{"compound": "Mg7Se2Te5", "space_group": "R3m", "method": "PBE", "energy of formation [eV/atom]": -0.96}
{"compound": "AlTaO4", "space_group": "P-6m2", "method": "MACE-MPA-0 (machine-learned potential)", "remark": "doubtful: it includes the strain energy of another functional's geometry", "energy of formation [eV/atom]": -2.17}
{"compound": "BePb2S2Se", "space_group": "P3m1", "method": "PBE", "energy of formation [eV/atom]": -0.43}
{"compound": "WMoTe4", "space_group": "P-3m1", "method": "r2SCAN+rVV10", "remark": "doubtful: it includes the strain energy of another functional's geometry", "energy of formation [eV/atom]": -0.19}